| crystal | space group | case | theory | remark | result |
|---|---|---|---|---|---|
| the Si adatom on Si-terminated MnP-type NiSi(011) | - | ideal cut, lowest-energy termination | PBEsol + transition-state theory with r2SCAN vibrations | the same calculation in r2SCAN missed its lab check on pure metals' adatoms | lg D$_{defect}$ (D in cm²/s, 300 °C, along [100]) -8.8 |
| wurtzite-phase Al$_{0.67}$Sc$_{0.33}$N (0001) layer between two grounded N-terminated WN (0001) contacts | - | 8 cation planes thick, ordered alloy with zigzag chains of the rarer cation, NiAs-type WN strained to fit the film, abrupt single-domain model | LDA on r2SCAN+rVV10 geometries | the same calculation in r2SCAN+rVV10 missed its lab check; an electrode reconstructed; a band edge is near the Fermi level in r2SCAN+rVV10, so carriers may spill into the film; includes any change in the interface's bonding | change in electron Schottky barrier height on polarization reversal (P away from minus toward the electrode) -0.35 eV |
| amorphous InGaZnO_x (In/Ga/Zn molar ratio 5/1/3) | - | O atom (bonded to 3 In and 1 Zn at 1.93 to 2.21 Å), defect-free, quenched sample 1 | r2SCAN | such values missed their lab check; a learned potential made the glass | ¹⁷O quadrupole coupling constant (C_Q) 2.97 MHz; asymmetry η$_Q$ of the quadrupole coupling tensor 0.77 |
| the gas-phase reaction Rh(EtCp)(cod) + H2 → RhH(cod) + EtCpH | - | cod: 1,5-cyclooctadiene | PBE0-D3(BJ) | - | modulus of the imaginary harmonic frequency of the transition structure 1120 cm^-1; transition-state H-H bond length (bond being broken) 1.171 Å; interatomic distance between rhodium and carbon in the transition state, for the bond that breaks 2.732 Å; r‡(C···H), forming 1.431 Å; r‡(Rh···H), forming 1.630 Å |
| pristine tetragonal SrTiO$_3$(001) with SrO termination | - | etch step *OH + *OH → *O + H2O(g) (H2O forming from OH and a neighbouring OH; once the site has reacted with 2 HBr), 1.21 nm² cell | r2SCAN+rVV10 | the saddle covers only a later part of the step | oxygen-hydrogen distance in the transition-state geometry, for the bond that forms 1.17 Å; O-H separation at the saddle point (bond broken in the reaction) 1.24 Å; O-Ti separation at the saddle point (bond broken in the reaction) 5.65 Å; O-Sr distance at the transition state, a bond that the reaction breaks, shorter of two 2.64 Å; O-Sr distance at the transition state, a bond that the reaction breaks, longer of two 4.28 Å; lower bound on the imaginary frequency of the transition state 242 cm^-1 |
| orthorhombic Zr$_3$As$_2$ | Pnma | r2SCAN structure, axes b < c < a | LAK | - | ballistic conductance per unit area across the (001) plane 0.256 ×10¹⁵ S/m²; ballistic conductance per unit area across the (100) plane 0.230 ×10¹⁵ S/m²; ballistic conductance per unit area across the (010) plane 0.205 ×10¹⁵ S/m²; ballistic conductance per unit area across the (110) plane 0.209 ×10¹⁵ S/m²; ballistic conductance per unit area across the (101) plane 0.255 ×10¹⁵ S/m²; ballistic conductance per unit area across the (011) plane 0.216 ×10¹⁵ S/m² |
| the gas-phase reaction Mo((CH3)3CN)2(N(CH3)2)2 → Mo((CH3)3CN)2(CH3NCH2) + HN(CH3)2 | - | - | r2SCAN-D4//PBE0-D3(BJ) | the same calculation in ωB97M-V missed its lab check on main-group barriers; the saddle lies below the separated products | activation enthalpy ΔH‡ at 298 K, one step 157.1 kJ/mol |
| cubic nickel disilicide | Fm$\bar{3}$m | - | r2SCAN | not checked against measurements | area-normalised bulk conductance in the ballistic limit ([1$\bar{2}$1] direction, 300 K) 0.572 ×10¹⁵ S/m² |